First-principles data

Formula & System & Functional & Remark & Result \\
\hline
hydroxylated wurtzite ZnO(0001) (5.6 bridging OH/nm²) & reaction C3H9OSi* + H* → C3H10OSi at a full inhibitor layer of (dimethylamino)trimethylsilane (bound by SiMe3(NMe2) + H* → SiC3H9* + C2H7N; 2.8 per nm²), 1.44 nm² surface unit cell & transition-state theory on rev-vdW-DF2//r2SCAN+rVV10 & r2SCAN+rVV10 missed its lab check on layers' densities and losses; the polar slab has an unscreened field & k$_B$ T² d ln k$_{des}$/dT for the gaseous product at 250 °C 1.30 eV; log10 of the rate coefficient for desorption of the gaseous product in s⁻¹ at 250 °C 5.8 \\
SiOCH model surface of methylated a-SiO$_2$ (2.8 Si-CH$_3$/nm², 1.4 OH/nm²) & reaction C10H23Si* + H2 → C10H24Si + H* at a full inhibitor layer of (dimethylamino)dimethyl(octyl)silane (bound by SiMe2(nOct)(NMe2) + H* → SiC10H23* + C2H7N; 0.7 per nm²), 1.45 nm² periodic slab, gas held at 10 Pa & transition-state theory on rev-vdW-DF2//r2SCAN+rVV10 & r2SCAN+rVV10 missed its lab check on layers' densities and losses; one patch of a glass that a learned potential made; the slab may have a lower form & k$_B$ T² d ln k$_{des}$/dT for the gaseous product at 250 °C 0.72 eV; log10 of the rate coefficient for desorption of the gaseous product in s⁻¹ at 250 °C 11.5 \\
clean (110) surface of molybdenum & reaction C2H5* + H2 → C2H6 + H* at a full inhibitor layer of iodoethane (bound by EtI → C2H5* + I*; 2.6 per nm²), 1.54 nm² periodic slab, gas held at 10 Pa & transition-state theory on r2SCAN+rVV10 & this method missed its lab check on layers' densities and losses & k$_B$ T² d ln k$_{des}$/dT for the gaseous product at 250 °C 0.22 eV; lg(A/s⁻¹), desorption of the gaseous product, T = 250 °C 13.6; log10 of the rate coefficient for desorption of the gaseous product in s⁻¹ at 250 °C 11.4 \\
rutile SnO$_2$(110) bearing 4.7 on-top (terminal) OH and 4.7 bridging OH per square nanometre & reaction Ru(tmm)(CO)3 → Ru(tmm)(CO)2* + CO (Ru(tmm)(CO)3 = tricarbonyl(trimethylenemethane)ruthenium) at a full inhibitor layer of (dimethylamino)trimethylsilane (bound by SiMe3(NMe2) + H* → SiC3H9* + C2H7N; 2.3 per nm²), less one molecule per cell,, 1.29 nm² periodic slab, gas held at 10 Pa & transition-state theory on r2SCAN+rVV10 & not checked against measurements; sensitive to the slab's thickness; with estimated vibrations & k$_B$ T² d ln k$_{des}$/dT for the gaseous product at 250 °C 0.06 eV; lg(A/s⁻¹), desorption of the gaseous product, T = 250 °C 13.2; log10 of the rate coefficient for desorption of the gaseous product in s⁻¹ at 250 °C 12.6 \\
germanium (100) surface, 2×1 dimer reconstruction, with one hydrogen atom on each dimer atom & reaction Ge-H* + MoCl5 → Ge-MoCl4* + HCl, 1.28 nm² periodic slab, gas held at 10 Pa & transition-state theory on HSE06-D3(BJ)//r2SCAN+rVV10 & not checked against measurements & k$_B$ T² d ln k$_{des}$/dT for the gaseous product at 250 °C 0.22 eV; log10 of the rate coefficient for desorption of the gaseous product in s⁻¹ at 250 °C 12.4 \\
Si(100)-(2×1), with one H on each dimer atom & reaction Si-H* + MoO2Cl2 → Si-MoO2Cl* + HCl (with one of its O inserted into a bond of the surface), 1.18 nm² cell, gas at 10 Pa & transition-state theory on HSE06-D3(BJ)//r2SCAN+rVV10 & not checked against measurements; a lower, reacted state exists; a structure isn't fully relaxed; other bonds change too; with estimated vibrations & k$_B$ T² d ln k$_{des}$/dT for the gaseous product at 250 °C 0.47 eV; log10 of the rate coefficient for desorption of the gaseous product in s⁻¹ at 250 °C 9.9 \\
hydroxylated monoclinic ZrO2(-111), with 4.5 bridging OH per nm², carrying the product of O-H* + RuCpEt(CO)2 → O-RuEt(CO)2* + CpH & reaction RuEt(CO)2* + H2 → RuH(CO)2* + C2H6, 1.33 nm² periodic slab, gas held at 10 Pa & transition-state theory on rev-vdW-DF2//r2SCAN+rVV10 & not checked against measurements; the reference surface relaxed to a lower form & k$_B$ T² d ln k$_{des}$/dT for the gaseous product at 250 °C 0.17 eV; log10 of the rate coefficient for desorption of the gaseous product in s⁻¹ at 250 °C 12.6 \\
clean (0001) surface of ruthenium & reaction C8H10N* + H2 → PhNMe2 + H* at a full inhibitor layer of N,N-dimethylaniline (bound by PhNMe2 → C8H10N* + ½ H2; 1.9 per nm²), 1.57 nm² periodic slab, gas held at 10 Pa & transition-state theory on r2SCAN+rVV10 & this method missed its lab check on layers' densities and losses & k$_B$ T² d ln k$_{des}$/dT for the gaseous product at 250 °C 2.49 eV; lg(A/s⁻¹), desorption of the gaseous product, T = 250 °C 20.2; log10 of the rate coefficient for desorption of the gaseous product in s⁻¹ at 250 °C -3.7 \\
model of the native oxide film on cobalt, wurtzite CoO(0001) with bridging OH at a surface density of 5.7 nm⁻² & reaction Ru(tmm)(CO)3 → C7H5O3Ru* + H* (by C-H scission, and then H2O leaves to the gas; Ru(tmm)(CO)3 = tricarbonyl(trimethylenemethane)ruthenium) at a full inhibitor layer of aniline (bound by aniline + OH* → C6H6N* + H2O; 3.6 per nm²), less one molecule per cell,, 1.40 nm² periodic slab, gas held at 10 Pa & transition-state theory on r2SCAN+rVV10 & not checked against measurements; other bonds change too; with estimated vibrations & k$_B$ T² d ln k$_{des}$/dT for the gaseous product at 250 °C 0.61 eV; lg(A/s⁻¹), desorption of the gaseous product, T = 250 °C 16.8; log10 of the rate coefficient for desorption of the gaseous product in s⁻¹ at 250 °C 10.9 \\
aminated m-HfO$_2$(001) with 3.8 bridging NH$_2$/nm² and 3.8 bridging OH/nm² & reaction [C6H6N]* + MoO2Cl2 → Cl* + [C6H6N]MoO2Cl at a full inhibitor layer of aniline (bound by aniline + NH2* → C6H6N* + NH3; 3.8 per nm²), 1.06 nm² periodic slab, gas held at 10 Pa & transition-state theory on optB88-vdW//r2SCAN+rVV10 & not checked against measurements; the slab has a lower form; with estimated vibrations & k$_B$ T² d ln k$_{des}$/dT for the gaseous product at 400 °C 0.94 eV; log10 of the rate coefficient for desorption of the gaseous product in s⁻¹ at 400 °C 11.8 \\
clean (0001) surface of cobalt & reaction C4H9S* + H2 → BuSH + H* at a full inhibitor layer of butanethiol (bound by BuSH → C4H9S* + ½ H2; 6.1 per nm²), 1.47 nm² periodic slab, gas held at 10 Pa & transition-state theory on optB88-vdW//r2SCAN+rVV10 & r2SCAN+rVV10 missed its lab check on layers' densities and losses & k$_B$ T² d ln k$_{des}$/dT for the gaseous product at 250 °C 1.20 eV; log10 of the rate coefficient for desorption of the gaseous product in s⁻¹ at 250 °C 7.2 \\
disordered RuO$_2$ on Ru(0001) with an OH density of 3.8 nm⁻² (ruthenium native-oxide model) & reaction O-H* + Zr(NMe2)4 → O-Zr(NMe2)3* + HNMe2 (Zr(NMe2)4 = tetrakis(dimethylamido)zirconium), 1.57 nm² periodic slab, gas held at 10 Pa & transition-state theory on optB88-vdW//r2SCAN+rVV10 & not checked against measurements; its electronic state is in doubt; one patch of a glass that a learned potential made & k$_B$ T² d ln k$_{des}$/dT for the gaseous product at 250 °C 1.26 eV; log10 of the rate coefficient for desorption of the gaseous product in s⁻¹ at 250 °C 5.8 \\
amorphous Si$_3$N$_4$ surface with 4.3 F atoms and 4.3 NH groups per nm² & reaction N-H* + Hf(NEtMe)4 → N-Hf(NEtMe)3* + HNEtMe (Hf(NEtMe)4 = tetrakis(ethylmethylamido)hafnium), 1.16 nm² periodic slab, gas held at 10 Pa & transition-state theory on optB88-vdW//r2SCAN+rVV10 & not checked against measurements; its edge-sharing tetrahedra may be unusually reactive; one patch of a glass that a learned potential made; the slab has a lower form; with estimated vibrations & k$_B$ T² d ln k$_{des}$/dT for the gaseous product at 250 °C 0.56 eV; log10 of the rate coefficient for desorption of the gaseous product in s⁻¹ at 250 °C 8.0 \\
bare TiN(100) & reaction C2F3O2* + H2 → CF3COOH + H* at a full inhibitor layer of CF3COOH (bound by CF3COOH → C2O2F3* + ½ H2; 5.6 per nm²), 1.78 nm² cell, gas at 10 Pa & transition-state theory on rev-vdW-DF2//r2SCAN+rVV10 & r2SCAN+rVV10 missed its lab check on layers' densities and losses & k$_B$ T² d ln k$_{des}$/dT for the gaseous product at 250 °C 0.95 eV; log10 of the rate coefficient for desorption of the gaseous product in s⁻¹ at 250 °C 9.4 \\
AlN(0001), with NH2 on three in four of the top Al atoms and NH3 on the rest, carrying the product of N-H* + Ru(dmpd)2 → N-Ru(dmpd)* + Hdmpd & reaction Ru(dmpd)* + H2 → RuH* + Hdmpd, 1.00 nm² periodic slab, gas held at 10 Pa & transition-state theory on optB88-vdW//r2SCAN+rVV10 & not checked against measurements; a structure isn't fully relaxed; the polar slab has an unscreened field; the precursor's own reaction is doubtful; the reference surface relaxed to a lower form & k$_B$ T² d ln k$_{des}$/dT for the gaseous product at 250 °C 2.59 eV; log10 of the rate coefficient for desorption of the gaseous product in s⁻¹ at 250 °C -5.6 \\
amorphous Ta$_2$O$_5$ surface of 4.7 OH/nm² carrying the O-MoOCl$_3$* product of the MoOCl$_4$ step O-H* + MoOCl$_4$ → O-MoOCl$_3$* + HCl & reaction MoOCl3* + H2 → MoHOCl2* + HCl, 1.27 nm² periodic slab, gas held at 10 Pa & transition-state theory on optB88-vdW//r2SCAN+rVV10 & not checked against measurements; one patch of a glass that a learned potential made; the precursor's own reaction is doubtful; the slab has a lower form & k$_B$ T² d ln k$_{des}$/dT for the gaseous product at 250 °C 0.40 eV; log10 of the rate coefficient for desorption of the gaseous product in s⁻¹ at 250 °C 10.9 \\
pristine cubic TaN(100), distorted & reaction C2H3O2* + H2 → AcOH + H* at a full inhibitor layer of acetic acid (bound by AcOH → C2H3O2* + ½ H2; 5.2 per nm²), 1.54 nm² periodic slab, gas held at 10 Pa & transition-state theory on rev-vdW-DF2//r2SCAN+rVV10 & r2SCAN+rVV10 missed its lab check on layers' densities and losses; a structure isn't fully relaxed; the ideal slab's distortion is peculiar to this cell & k$_B$ T² d ln k$_{des}$/dT for the gaseous product at 250 °C 1.66 eV; log10 of the rate coefficient for desorption of the gaseous product in s⁻¹ at 250 °C 2.2 \\
non-crystalline TiO$_2$ with 4.1 OH groups per square nanometre and Mo(NMe2)3 grafted onto O by amine elimination between Mo(NMe2)4 and a surface O-H group & reaction Mo(NMe2)3* + H2 → MoH(NMe2)2* + HNMe2, 1.46 nm² periodic slab, gas held at 10 Pa & transition-state theory on r2SCAN+rVV10 & not checked against measurements; its electronic state is in doubt; one patch of a glass that a learned potential made; the precursor's own reaction is doubtful & k$_B$ T² d ln k$_{des}$/dT for the gaseous product at 250 °C 1.52 eV; lg(A/s⁻¹), desorption of the gaseous product, T = 250 °C 17.4; log10 of the rate coefficient for desorption of the gaseous product in s⁻¹ at 250 °C 2.7 \\
amorphous Si$_2$N$_2$O surface model with NH$_2$, OH and NH groups at respective areal densities of 1.7, 3.4 and 3.4 nm⁻² & reaction N-H* + MoCl5 → N-MoCl4* + HCl, 1.18 nm² periodic slab, gas held at 10 Pa & transition-state theory on rev-vdW-DF2//r2SCAN+rVV10 & not checked against measurements; its edge-sharing tetrahedra may be unusually reactive; one patch of a glass that a learned potential made; the adsorbed by-product has given its proton to another atom; the slab has a lower form; with estimated vibrations & k$_B$ T² d ln k$_{des}$/dT for the gaseous product at 250 °C 0.72 eV; log10 of the rate coefficient for desorption of the gaseous product in s⁻¹ at 250 °C 6.0 \\
amorphous Al2O3 with 7.2 OH per nm² & reaction C4H7O2* + H2 → nPrCOOH + H* at a full inhibitor layer of butanoic acid (bound by nPrCOOH + OH* → C4H7O2* + H2O; 4.5 per nm²), 1.11 nm² cell, gas at 10 Pa & transition-state theory on HSE06-D3(BJ)//r2SCAN+rVV10 & r2SCAN+rVV10 missed its lab check on layers' densities and losses; one patch of a glass that a learned potential made; the reference surface relaxed to a lower form; the slab has a lower form & k$_B$ T² d ln k$_{des}$/dT for the gaseous product at 250 °C 0.67 eV; log10 of the rate coefficient for desorption of the gaseous product in s⁻¹ at 250 °C 10.7 \\
amorphous WO3 with 4.1 OH per nm² (a model of tungsten's native oxide), carrying the product of O-H* + Ru(cymene)(chd) → O-Ru(chd)(cymene·H)* & reaction Ru(chd)(cymene·H)* + H2 → RuH(chd)* + cymene·H2 (with further changes of bonds), 1.46 nm² periodic slab, gas held at 10 Pa & transition-state theory on r2SCAN+rVV10 & not checked against measurements; one patch of a glass that a learned potential made; other bonds change too & k$_B$ T² d ln k$_{des}$/dT for the gaseous product at 250 °C 1.53 eV; lg(A/s⁻¹), desorption of the gaseous product, T = 250 °C 19.6; log10 of the rate coefficient for desorption of the gaseous product in s⁻¹ at 250 °C 4.9 \\
GaN(0001) with 75% of the surface Ga atoms bearing OH and 25% bearing H$_2$O & reaction Mo(CO)6 → Mo(CO)5* + CO, 1.05 nm² periodic slab, gas held at 10 Pa & transition-state theory on ωB97M-V//r2SCAN+rVV10 & not checked against measurements; the polar slab has an unscreened field; the slab has a lower form & k$_B$ T² d ln k$_{des}$/dT for the gaseous product at 250 °C 0.10 eV; log10 of the rate coefficient for desorption of the gaseous product in s⁻¹ at 250 °C 12.9 \\
Cu2O(100) with 5.6 bridging OH per nm² (a model of copper's native oxide), carrying the product of CoCp(CO)2 → C7H4CoO2* + H* (by C-H scission) & reaction Co(CO)2(C5H4)* + H2 → Co(CO)(C5H4)(H2)* + CO (with the co-reactant's H-H bond parted), 1.43 nm² periodic slab, gas held at 10 Pa & transition-state theory on optB88-vdW//r2SCAN+rVV10 & not checked against measurements; the precursor's own reaction is doubtful; with estimated vibrations & k$_B$ T² d ln k$_{des}$/dT for the gaseous product at 250 °C 0.18 eV; log10 of the rate coefficient for desorption of the gaseous product in s⁻¹ at 250 °C 12.4 \\
amorphous MoO3 with 4.1 OH per nm² (a model of molybdenum's native oxide) & reaction O-H* + Ru(EtCp)2 → O-Ru(EtCp)* + EtCpH (Ru(EtCp)2 = bis(ethylcyclopentadienyl)ruthenium) at a full inhibitor layer of pyridine (bound by pyridine → C5H4N* + H*; 2.0 per nm²), less one molecule per cell,, 1.46 nm² cell, gas at 10 Pa & transition-state theory on r2SCAN+rVV10 & not checked against measurements; a structure isn't fully relaxed; one patch of a glass that a learned potential made; with estimated vibrations & k$_B$ T² d ln k$_{des}$/dT for the gaseous product at 250 °C 1.10 eV; lg(A/s⁻¹), desorption of the gaseous product, T = 250 °C 18.7; log10 of the rate coefficient for desorption of the gaseous product in s⁻¹ at 250 °C 8.0 \\